First-principles data

## MnTa6C3S6 (space group C2/m, No. 12)
r2SCAN results
product of resistivity and electron mean free path along the least favourable axis: 188 ×10⁻¹⁶ Ω m²

## Na2Pb3UTe6 (space group C2/m, No. 12)
r²SCAN+rVV10 results
V_zz(Na): -0.091 ×10²¹ V/m²
Na quadrupolar asymmetry parameter η_Q: 0.54
absolute value of the nuclear quadrupole coupling constant of sodium: 0.230 MHz
highest NQR transition frequency for Na: 0.120 MHz